Computed values

formula	symmetry	case	theory	remark	result
Ir adatom on a free-standing 1H-MoTe₂ monolayer containing a single top-layer Te vacancy	-	-	RPBE on r²SCAN+rVV10 geometries	the same calculation in r2SCAN+rVV10 missed its lab check	binding strength at the deepest site, measured from the isolated atom (positive if bound) 5.61 eV; saddle-point energy for permeation relative to the free atom -2.68 eV; most favorable site energy, adatom on the perfect sheet as reference -2.89 eV; transition-state energy of through-layer migration, adatom on the pristine layer as reference 0.04 eV
single Mn adatom on suspended graphene containing a H-passivated divacancy, one H on each of its 4 edge atoms	-	-	r²SCAN+rVV10	this method missed its lab check	binding strength at the deepest site, measured from the isolated atom (positive if bound) 0.80 eV; saddle-point energy for permeation relative to the free atom -0.01 eV; energy relative to bulk Mn at its deepest site 2.66 eV; saddle-point energy for Mn permeation through the sheet, relative to bulk Mn 3.44 eV; most favorable site energy, adatom on the perfect sheet as reference -0.39 eV; transition-state energy of through-layer migration, adatom on the pristine layer as reference 0.40 eV
one Cu atom on free-standing monolayer 1T-PtSe2 with two Se vacancies, one in each face and as close as they can be	-	-	r²SCAN+rVV10	this method missed its lab check	binding strength at the deepest site, measured from the isolated atom (positive if bound) 4.08 eV; energy relative to bulk Cu at its deepest site 0.06 eV; most favorable site energy, adatom on the perfect sheet as reference -1.96 eV
Cu	Fm-3m	O-P pair (interstitial O and P on Cu's site), 108-site supercell, 3.24 Å apart, sharing 3 host neighbours, O beside 6 Cu	PBEsol on rescaled r²SCAN geometries	not checked against measurements; may not be converged with the k-mesh	E_bind (> 0 attractive, < 0 repulsive) -0.012 eV
one Ni atom on free-standing monolayer GaSe with one Se vacancy in the upper face	-	-	r²SCAN+rVV10	this method missed its lab check	binding strength at the deepest site, measured from the isolated atom (positive if bound) 5.43 eV; saddle-point energy for permeation relative to the free atom -2.89 eV; energy relative to bulk Ni at its deepest site -0.58 eV; saddle-point energy for Ni permeation through the sheet, relative to bulk Ni 1.96 eV
Pb (single atom) / free-standing 1L h-BN with divacancy	-	-	r²SCAN+rVV10	this method missed its lab check	binding strength at the deepest site, measured from the isolated atom (positive if bound) 6.11 eV; saddle-point energy for permeation relative to the free atom -3.68 eV; energy relative to bulk Pb at its deepest site -3.00 eV; saddle-point energy for Pb permeation through the sheet, relative to bulk Pb -0.58 eV; most favorable site energy, adatom on the perfect sheet as reference -5.58 eV; transition-state energy of through-layer migration, adatom on the pristine layer as reference -3.15 eV
one Au atom on free-standing monolayer 1T-PtSe2 with one Pt vacancy	-	-	HSE06+rVV10 on r²SCAN+rVV10 geometries	the same calculation in r2SCAN+rVV10 missed its lab check; a much deeper state that heals the lattice may be missing; a lower state that displaces an atom of the sheet isn't counted	binding strength at the deepest site, measured from the isolated atom (positive if bound) 3.06 eV; most favorable site energy, adatom on the perfect sheet as reference -1.71 eV
one scandium atom on an unsupported 1H-WSe₂ monolayer with a pair of selenium vacancies stacked directly above one another in the two faces	-	-	rev-vdW-DF2 on r²SCAN+rVV10 geometries	the same calculation in r2SCAN+rVV10 missed its lab check	binding strength at the deepest site, measured from the isolated atom (positive if bound) 4.07 eV; saddle-point energy for permeation relative to the free atom -1.18 eV; most favorable site energy, adatom on the perfect sheet as reference -2.59 eV; transition-state energy of through-layer migration, adatom on the pristine layer as reference 0.31 eV
one Na atom on free-standing graphene with a single C vacancy whose 3 rim atoms are replaced by N	-	-	RPBE on r²SCAN+rVV10 geometries	the same calculation in r2SCAN+rVV10 missed its lab check	binding strength at the deepest site, measured from the isolated atom (positive if bound) 2.78 eV; saddle-point energy for permeation relative to the free atom 1.63 eV; most favorable site energy, adatom on the perfect sheet as reference -2.34 eV; transition-state energy of through-layer migration, adatom on the pristine layer as reference 2.07 eV
Ti adatom on freestanding h-BN monolayer with a B vacancy, biaxially stretched by 6%	-	-	rev-vdW-DF2 on r²SCAN+rVV10 geometries	the same calculation in r2SCAN+rVV10 missed its lab check	binding strength at the deepest site, measured from the isolated atom (positive if bound) 12.44 eV; saddle-point energy for permeation relative to the free atom -12.18 eV
one Au atom on a free-standing octahedral (1T) HfS₂ monolayer missing one S atom from its upper face	-	-	r²SCAN+rVV10	this method missed its lab check	binding strength at the deepest site, measured from the isolated atom (positive if bound) 4.75 eV; saddle-point energy for permeation relative to the free atom -0.70 eV; energy relative to bulk Au at its deepest site -0.93 eV; saddle-point energy for Au permeation through the sheet, relative to bulk Au 3.11 eV; most favorable site energy, adatom on the perfect sheet as reference -3.51 eV; transition-state energy of through-layer migration, adatom on the pristine layer as reference 0.54 eV
one Ga atom on a free-standing 1H-MoS₂ sheet missing one complete MoS_6 trigonal prism	-	-	rev-vdW-DF2 on r²SCAN+rVV10 geometries	the same calculation in r2SCAN+rVV10 missed its lab check; the empty opening is metastable	binding strength at the deepest site, measured from the isolated atom (positive if bound) 6.03 eV; most favorable site energy, adatom on the perfect sheet as reference -4.72 eV